Simulation summary

compound & case & theory & remark & result \\
\hline
amorphous indium-gallium oxide (3:1 In:Ga) & O atom (bonded to 3 In and 1 Ga; 3.43 Å from the defect) at an O vacancy holding one H (charge -1; as H on metal; the missing O was bonded to 3 In and 1 Ga; nearest metals In at 1.9 Å, In at 2.0 Å, Ga at 2.1 Å, In at 2.7 Å and Ga at 3.7 Å) & LAK on r²SCAN geometries & such values missed their lab check; a learned potential made the glass; it may ionize in a larger cell; metals trap two of the electrons, and in HSE06 such forms are almost never as stable as charge +1 & ¹⁷O QCC (C_Q) 1.55 MHz \\
amorphous In-Ga-Zn oxide (In:Ga:Zn = 1:4:1) & O atom (bonded to 3 Ga and 1 Zn; 3.20 Å from the defect) at interstitial H (charge -1; as H on metal; nearest metals Ga at 1.6 Å, Ga at 1.6 Å, Ga at 2.5 Å, Ga at 3.1 Å and Ga at 3.3 Å) & r²SCAN & such values missed their lab check; a learned potential made the glass; usually not the lowest form at this charge; includes a lasting rearrangement of the glass & ¹⁷O QCC (C_Q) 1.17 MHz; quadrupole asymmetry parameter η 0.83 \\
amorphous indium-zinc oxide (1:5 In:Zn) & O atom (bonded to 4 Zn; 3.18 Å from the defect) at interstitial H (charge -1; as H on metal; nearest metals Zn at 1.7 Å, Zn at 1.7 Å, Zn at 1.9 Å, Zn at 3.1 Å and Zn at 3.2 Å) & r²SCAN & such values missed their lab check; a learned potential made the glass; usually not the lowest form at this charge; the sign means little, as η is near 1 & ¹⁷O QCC (C_Q) -3.04 MHz; quadrupole asymmetry parameter η 0.97 \\
amorphous Ga-Zn oxide (Ga:Zn = 2:1) & O atom (bonded to 2 Ga and 2 Zn; 3.78 Å from the defect) at an O vacancy (charge 0; the missing O was bonded to 2 Ga and 1 Zn; nearest metals Ga at 1.4 Å, Zn at 1.7 Å, Ga at 1.8 Å, Zn at 3.3 Å and Ga at 3.5 Å) & LAK on r²SCAN geometries & such values missed their lab check; a learned potential made the glass & ¹⁷O QCC (C_Q) -2.54 MHz \\
amorphous In-Ga-Zn-O (In:Ga:Zn = 2:3:1) & O atom (bonded to 3 Ga; 2.24 Å from the defect) at an O vacancy holding one H (charge +1; as H on metal; the missing O was bonded to 1 In and 2 Ga; nearest metals Ga at 1.6 Å, In at 2.5 Å, Ga at 2.8 Å, Ga at 2.8 Å and In at 3.2 Å) & r²SCAN & such values missed their lab check; a learned potential made the glass; includes a lasting rearrangement of the glass & ¹⁷O QCC (C_Q) 5.17 MHz; quadrupole asymmetry parameter η 0.79 \\
amorphous Ga-Zn oxide (Ga:Zn = 5:1) & O atom (bonded to 3 Ga; 2.76 Å from the defect) at an O vacancy (charge 0; the missing O was bonded to 3 Ga; nearest metals Ga at 1.6 Å, Ga at 1.6 Å, Ga at 2.9 Å, Zn at 3.7 Å and Ga at 3.7 Å) & r²SCAN & such values missed their lab check; a learned potential made the glass & ¹⁷O QCC (C_Q) 5.42 MHz; quadrupole asymmetry parameter η 0.18 \\
amorphous In-Ga-Zn-O (In:Ga:Zn = 3:2:1) & O atom (bonded to 2 In and 2 Ga; 3.59 Å from the defect) at an O vacancy (charge 0; the missing O was bonded to 1 In and 2 Ga; nearest metals In at 1.7 Å, Ga at 1.8 Å, Ga at 2.6 Å, Ga at 3.1 Å and In at 3.8 Å) & r²SCAN & such values missed their lab check; a learned potential made the glass & ¹⁷O QCC (C_Q) 2.32 MHz; quadrupole asymmetry parameter η 0.69 \\
amorphous indium-gallium oxide (1:1 In:Ga) & O atom (bonded to 1 In and 2 Ga; 3.05 Å from the defect) at interstitial H (charge -1; as a hydroxyl; nearest metals Ga at 2.6 Å, In at 2.7 Å, In at 2.9 Å, In at 2.9 Å and Ga at 2.9 Å) & r²SCAN & such values missed their lab check; a learned potential made the glass; metals trap two of the electrons, and in HSE06 such forms are almost never as stable as charge +1 & ¹⁷O QCC (C_Q) 4.89 MHz; quadrupole asymmetry parameter η 0.36 \\
amorphous indium-gallium oxide (1:5 In:Ga) & O atom (bonded to 1 In and 2 Ga; 3.18 Å from the defect) at interstitial H (charge +1; as a hydroxyl; nearest metals Ga at 2.3 Å, In at 2.6 Å, Ga at 2.7 Å, In at 2.9 Å and In at 2.9 Å) & HSE06 on r²SCAN geometries & such values missed their lab check; a learned potential made the glass & ¹⁷O QCC (C_Q) 5.64 MHz \\
amorphous In-Ga-Zn oxide (In:Ga:Zn = 5:1:3) & O atom (bonded to 3 In at 2.05 to 2.16 Å), defect-free, quenched sample 6 & r²SCAN & such values missed their lab check; a learned potential made the glass & ¹⁷O QCC (C_Q) 5.61 MHz; quadrupole asymmetry parameter η 0.22 \\
amorphous indium-zinc oxide (5:1 In:Zn) & O atom (bonded to 4 In; 3.06 Å from the defect) at an O vacancy (charge +2; the missing O was bonded to 3 In; nearest metals In at 2.3 Å, In at 2.5 Å, In at 2.8 Å, In at 3.2 Å and In at 3.2 Å) & r²SCAN & such values missed their lab check; a learned potential made the glass; the sign means little, as η is near 1 & ¹⁷O QCC (C_Q) 2.26 MHz; quadrupole asymmetry parameter η 0.99 \\
amorphous Ga-Zn oxide (Ga:Zn = 1:1) & O atom (bonded to 2 Ga and 1 Zn at 1.84 to 2.03 Å), defect-free, quenched sample 5 & HSE06 on r²SCAN geometries & such values missed their lab check; a learned potential made the glass & ¹⁷O QCC (C_Q) 4.48 MHz \\
amorphous In-Ga-Zn-O (In:Ga:Zn = 4:1:1) & O atom (bonded to 2 In and 1 Ga; 3.52 Å from the defect) at interstitial H (charge -1; as H on metal; nearest metals In at 1.8 Å, Zn at 2.0 Å, In at 2.6 Å, Ga at 3.0 Å and Ga at 3.2 Å) & r²SCAN & such values missed their lab check; a learned potential made the glass; usually not the lowest form at this charge & ¹⁷O QCC (C_Q) 5.47 MHz; quadrupole asymmetry parameter η 0.67 \\
amorphous In-Ga-Zn-O (In:Ga:Zn = 10:1:1) & O atom (bonded to 2 In, 1 Ga and 1 Zn; 3.87 Å from the defect) at interstitial H (charge -1; as a hydroxyl; nearest metals In at 2.4 Å, In at 2.7 Å, In at 2.8 Å, Ga at 2.9 Å and In at 3.4 Å) & r²SCAN & such values missed their lab check; a learned potential made the glass; the structure isn't a minimum in HSE06; it may ionize in a larger cell; metals trap two of the electrons, and in HSE06 such forms are almost never as stable as charge +1; includes a lasting rearrangement of the glass & ¹⁷O QCC (C_Q) -1.62 MHz; quadrupole asymmetry parameter η 0.21 \\
amorphous indium-gallium oxide (2:1 In:Ga) & O atom (bonded to 1 In and 2 Ga; 2.84 Å from the defect) at interstitial H (charge -1; as H on metal; nearest metals In at 1.8 Å, In at 2.0 Å, In at 3.0 Å, In at 3.4 Å and Ga at 3.5 Å) & LAK on r²SCAN geometries & such values missed their lab check; a learned potential made the glass; usually not the lowest form at this charge; includes a lasting rearrangement of the glass & ¹⁷O QCC (C_Q) 4.62 MHz \\
amorphous indium-zinc oxide (2:1 In:Zn) & O atom (bonded to 3 In and 1 Zn; 3.14 Å from the defect) at interstitial H (charge +1; as a hydroxyl; nearest metals In at 2.6 Å, In at 2.7 Å, In at 3.0 Å, In at 3.1 Å and In at 3.1 Å) & HSE06 on r²SCAN geometries & such values missed their lab check; a learned potential made the glass; includes a lasting rearrangement of the glass; the sign means little, as η is near 1 & ¹⁷O QCC (C_Q) -2.19 MHz \\